Simulation summary

| Crystal | Space group | Theory | Remark | Energy of formation [eV/atom] | observed |
|---|---|---|---|---|---|
| Ta3InC | Cmcm | OFR2 | doubtful: it includes the strain energy of another functional's geometry | -0.29 | - |
| Tl2AgBiCl6 | Fm-3m | PET-OMAD-S (machine-learned potential) | - | -0.87 | - |
| LaAgAlIn | F-43m | HSE | doubtful: it includes the strain energy of another functional's geometry | -0.35 | - |
| Rb$_2$MgSnSe$_4$ | I$\bar{4}$ | DFT-LDA | - | -0.96 | - |
| Cs$_2$KAt$_3$ | P$\bar{3}$m1 | r²SCAN | - | -1.78 | - |
| BaLaO2Cl | P4mm | GGA-PBEsol | - | -3.06 | - |
| OsP$_4$ | C222$_1$ | SevenNet-0 (machine-learned potential) | - | -0.44 | - |
| Sn2PbSiO8 | C2/m | r²SCAN | - | -1.84 | - |
| Ta$_2$CrFe | Fm$\bar{3}$m | RPA@PBEsol | doubtful: it includes the strain energy of another functional's geometry | -0.11 | - |
| SrGaAlTeSe$_3$ | Aem2 | GGA-PBEsol | - | -1.04 | - |
| VB$_2$F$_8$ | C2/m | r2SCAN+D3(BJ) | - | -3.00 | - |
| NbRh$_2$Al | Fm$\bar{3}$m | GGA-PBEsol | - | -0.63 | - |
| MgCd$_3$SeTe$_3$ | Pmm2 | PET-MAD-S 1.6 (machine-learned potential) | - | -0.77 | - |
| Li2CdSnBr6 | R3 | r²SCAN | - | -1.34 | - |
| RhZnAl$_4$ | I4$_1$/amd | r2SCAN+rVV10 | - | -0.39 | - |
| Zr3PbO8 | C222 | SevenNet-l3i5 (machine-learned potential) | - | -2.68 | - |
| Ta$_2$Nb$_3$CN$_4$ | P3m1 | GGA-PBEsol | - | -1.13 | - |
| ScIn$_3$N$_4$ | P$\bar{4}$3m | MACE-MPA-0 (machine-learned potential) | - | -0.36 | - |
| BaHfAs$_2$O$_8$ | C2/m | MACE-MPA-0 (machine-learned potential) | - | -2.39 | - |
| AuAlTe$_2$ | I$\bar{4}$2d | PET-MAD-S 1.6+D3(BJ) (machine-learned potential) | - | -0.32 | - |
| Rb$_2$SiCl$_6$ | Fm$\bar{3}$m | N12 | - | -1.51 | - |
| YGa$_2$AlN$_4$ | Pm | SevenNet-l3i5 (machine-learned potential) | - | -0.89 | - |
| Cd$_2$Zn$_4$SeTe$_5$ | P3m1 | TPSS | doubtful: it includes the strain energy of another functional's geometry | -0.41 | - |
| chalcopyrite CuInSe$_2$ | I$\bar{4}$2d | r²SCAN | - | -0.56 | formation enthalpy = -200 kJ/mol, or -0.52 eV/atom |